Calculated properties

Crystal, Space group, Case, Method, Remark, Result
UNa4O5, I4/m, +2.25% uniaxial strain parallel to [001], MGGAC, -, calculated smallest direct gap 2.273 eV
Ga2Mn2Sc2C, C2/m, -, DFT-r2SCAN, -, volume 14.4 Å³ per atom
SnPt2SSe5, P3m1, -1.2% biaxial strain in the (0001) plane, rev-vdW-DF2, -, "density of states within about 0.2 eV of the Fermi level 0.096 states/eV per atom; energy relative to the unstrained cell 2.828 meV/atom; mean in-plane stress, positive in tension -1.776 GPa"
wolframite indium niobate, -, -, LAK, doubtful, hole mass (harmonic mean over directions) 2.068 m_e